According to DFT (r2SCAN), W3MoO12 (space group I4mm) (-0.8% uniaxial strain along [001]) (remark: doubtful) has an average electron effective mass of 0.27 m_e.
At the DFT (PBE) level, hexagonal La2O3 (space group P-3m1) ((0001) plane strained biaxially by -3%) shows an average electron effective mass of 1.21 m_e.
At the DFT (PBE) level, CaPbSn2O6 (space group P4/mmm) shows an average electron effective mass of 0.23 m_e.
According to mBJ, tetragonal O2 Sn1 Zn1 (space group P4mm) (P = 0.5 GPa) has an average electron effective mass of 0.56 m_e.
According to optB88-vdW, orthorhombic F3 H1 Hg1 Mg1 (space group Cmcm) has an average electron effective mass of 0.70 m_e.
At the DFT (r2SCAN) level, orthorhombic Cd1 Hg2 S5 Zn2 (space group Imm2) ((010) plane strained biaxially by -1.5%) shows an average electron effective mass of 0.12 m_e.
At the DFT (PBE) level, tetragonal Al1 C2 Lu1 Mg1 (space group P-4m2) (in the unit cell of LuCdAlC2) shows an average electron effective mass of 0.29 m_e.
According to DFT (PBEsol), tetragonal Al2 Hf1 Mg1 O6 (space group P4/mmm) has an average electron effective mass of 0.35 m_e.